Simulation summary

orthorhombic YRhPt (Imma), neutral Y antisite on the Pt site (Y(Pt)), 36-atom cell
functional: AM05
density of states within about 0.4 eV of the Fermi level: 0.740 states/eV per atom